Task: estimate the r2SCAN result for hexagonal Zr6PtPb2 in P-62m, No. 189.
Answer: net spin moment 0.00 μB/atom

Task: estimate the r2SCAN+rVV10 result for tetragonal LiHf3N4 in I4/mmm, No. 139.
Answer: shear modulus of elasticity 182 GPa and E 438 GPa

Q: What does r2SCAN+U give for NiV3O8 in P1?
A: The average volume per atom is 11.4 Å³ per atom.

Q: What does HSE06+D3 give for tetragonal (NH4)8(TeBr5Cl)(TeBr6)3 in P4mm, No. 99?
A: The average volume per atom is 17.3 Å³ per atom.